Simulation summary

compound & theory & remark & density (d) [g/cm³] & elastic modulus [GPa] & mean coordination number & mean bond distance [angstrom] & per-atom formation energy [eV per atom] \\
\hline
amorphous Sn6Ge28Te45Se21 & r²SCAN+rVV10 & a learned potential made the glass & 5.240 & 22.4 & 2.70 & 2.633 & -0.0506 \\